formula, case, theory, remark, result
ZnEt2 adsorbed on bare TiN(100), "coverage 0.56 per nm², intact", r²SCAN+rVV10, this method missed its lab check, binding energy to the surface (negative if bound) -1.28 eV
CH3CH(CH3)OH on Ru(0001) precovered with 1.3 ethylbenzene molecules per nm², "1.59 nm² cell, PhEt: ethylbenzene", RPBE//rev-vdW-DF2, the same calculation in rev-vdW-DF2 missed its lab check on clean surfaces, ΔE_ads (negative for stable adsorption) 0.18 eV
"H2 on AlN(0001), top Al atoms three-quarters NH2-terminated and one-quarter NH3-terminated", "coverage 1.00 per nm², intact", HSE06-D3//r²SCAN+rVV10, not checked against measurements; the slab has an unscreened polarization field, binding energy to the surface (negative if bound) -0.07 eV
"BuNH2 adsorbed on hydroxylated anatase TiO2(001), with 4.7 terminal OH per nm²", "coverage 0.78 per nm², intact", HSE06-D3//r²SCAN+rVV10, "not checked against measurements; the real surface's reconstruction is left out; at best metastable, as a reacted form is lower in r2SCAN+rVV10", binding energy to the surface (negative if bound) -1.29 eV
"tricarbonyl(2,3-dimethylbutadiene)ruthenium adsorbed on hydroxylated monoclinic HfO2(-111), with 2.3 terminal OH and 2.3 bridging OH per nm²", "coverage 0.76 per nm², intact", ωB97M-V//r²SCAN+rVV10, not checked against measurements, binding energy to the surface (negative if bound) -1.11 eV
Rh(acac)(cod) adsorbed on Rh(111) precovered with 5.1 H per nm², "1.57 nm² cell, acac: acetylacetonate, cod: 1,5-cyclooctadiene", r²SCAN+rVV10//rev-vdW-DF2, the same calculation in rev-vdW-DF2 missed its lab check on clean surfaces; the slab's lower magnetic state isn't used, ΔE_ads (negative for stable adsorption) -3.30 eV; change in adsorption energy relative to the clean surface (positive = weaker binding) 0.08 eV
HCl adsorbed on graphite(0001), "coverage 0.77 per nm², intact", RPBE-D3//r²SCAN+rVV10, not checked against measurements, binding energy to the surface (negative if bound) -0.19 eV
SnMe4 adsorbed on α-cristobalite SiO2(101) with 4.9 single silanols per nm², "coverage 0.61 per nm², intact", rev-vdW-DF2//r²SCAN+rVV10, the same calculation in r2SCAN+rVV10 missed its lab check, binding energy to the surface (negative if bound) -0.41 eV
"Pt(MeCp)Me3 adsorbed on Si(100)-(2×1), with one H on each dimer atom", "coverage 0.85 per nm², intact", ωB97M-V//r²SCAN+rVV10, not checked against measurements, binding energy to the surface (negative if bound) -0.65 eV
"atomic O adsorbed on Ge(100)-(2×1), with one SH and one H on each dimer, and every SH on the same side of the row", coverage 0.78 per nm², ωB97M-V//r²SCAN+rVV10, not checked against measurements; a bond of the surface opens, binding energy to the surface (negative if bound) -5.42 eV; adsorption energy with respect to 1/2 O2(g) -2.74 eV
"TiCl4 on OH/H-terminated GaAs(110), one OH per top Ga and one H per top As", "coverage 0.74 per nm², intact", ωB97M-V//r²SCAN+rVV10, "not checked against measurements; the surface is metastable, as it has a lower form; at best metastable, as a reacted form is lower in r2SCAN+rVV10", binding energy to the surface (negative if bound) -1.18 eV
MoOI3(ads) on hex. MoSi2(10-11) (Si-term.), -, optB88-vdW//rev-vdW-DF2, the same calculation in rev-vdW-DF2 missed its lab check; the surface itself rearranges, "ΔE_ads (negative for stable adsorption) -3.68 eV; ΔE_f [Mo(s), HI(g), H2O(g), H2(g) reference] -4.75 eV"
"NH2 on Si0.5Ge0.5(100) with Si–OH and Ge–H on every dimer, arranged on alternate sides of the row", "coverage 0.82 per nm², intact", r²SCAN+rVV10, "not checked against measurements; one random arrangement of the alloy; at best metastable, as a reacted form is lower in r2SCAN+rVV10; a bond of the surface opens", binding energy to the surface (negative if bound) -2.14 eV
N2 adsorbed on Mo(110) precovered with 23.2 B per nm², 1.12 nm² cell, r²SCAN+rVV10//rev-vdW-DF2, the same calculation in rev-vdW-DF2 missed its lab check on clean surfaces, ΔE_ads (negative for stable adsorption) -0.32 eV; change in adsorption energy relative to the clean surface (positive = weaker binding) 1.48 eV
"adsorbed PF3 on NiAl(110) (mixed Al/Ni termination, Al(CH3) precoverage 4.9 nm⁻²)", 1.64 nm² cell, r²SCAN+rVV10//rev-vdW-DF2, the same calculation in rev-vdW-DF2 missed its lab check on clean surfaces, ΔE_ads (negative for stable adsorption) -1.40 eV
"NO on p(2×2)-O/Ir(111), 0.25 ML O in fcc hollows", "coverage 0.98 per nm², intact", RPBE, not checked against measurements, binding energy to the surface (negative if bound) -1.74 eV
MeCpH adsorbed on Sc/Si-terminated ScSi(010) (axes c < a < b), MeCpH: 1-methylcyclopentadiene, optB88-vdW//rev-vdW-DF2, the same calculation in rev-vdW-DF2 missed its lab check, "ΔE_ads (negative for stable adsorption) -1.56 eV; E_f (vs. CH4(g), H2(g)) 4.88 eV"
pyrrolidine adsorbed on bare Cu(111), "coverage 1.14 per nm², intact", vdW-DF2, the same calculation in r2SCAN+rVV10 missed its lab check, binding energy to the surface (negative if bound) -0.78 eV
adsorbed cyclo[CH2CH2CH2CH2CH2] on the Ni-terminated δ-Ni2Si(100) surface (axes b < a < c), -, r²SCAN+rVV10//rev-vdW-DF2, the same calculation in rev-vdW-DF2 missed its lab check, "ΔE_ads (negative for stable adsorption) -0.80 eV; E_f (vs. CH4(g), H2(g)) 3.13 eV"
"TiCl4 adsorbed on hydroxylated α-Al2O3(0001), with 5.1 terminal OH and 5.1 bridging OH per nm²", "coverage 0.73 per nm², intact", ωB97M-V//r²SCAN+rVV10, not checked against measurements, binding energy to the surface (negative if bound) -1.10 eV
adsorbed atomic I on the Si termination of C54-TiSi2(111) with Si preadsorbed at 8.8 atoms nm⁻², 1.36 nm² cell, RPBE//rev-vdW-DF2, the same calculation in rev-vdW-DF2 missed its lab check on clean surfaces, ΔE_ads (negative for stable adsorption) -1.84 eV; change in adsorption energy relative to the clean surface (positive = weaker binding) 0.13 eV
"SiCl4 on OH/H-terminated GaN(10-10), one OH per top Ga and one H per top N", "coverage 1.01 per nm², intact", HSE06-D3//r²SCAN+rVV10, "not checked against measurements; at best metastable, as a reacted form is lower in r2SCAN+rVV10", binding energy to the surface (negative if bound) -0.84 eV
HCN adsorbed on Al/Co-terminated CoAl(110), -, rev-vdW-DF2, this method missed its lab check, "ΔE_ads (negative for stable adsorption) -2.29 eV; formation energy referenced to gas-phase CH4, NH3 and H2 0.92 eV"
"hexafluorobutadiene adsorbed on fluorinated β-Ga2O3(010), with 2.9 terminal F and 8.7 bridging F per nm²", "coverage 0.73 per nm², intact", ωB97M-V//r²SCAN+rVV10, "not checked against measurements; the surface is metastable, as it has a lower form", binding energy to the surface (negative if bound) -0.96 eV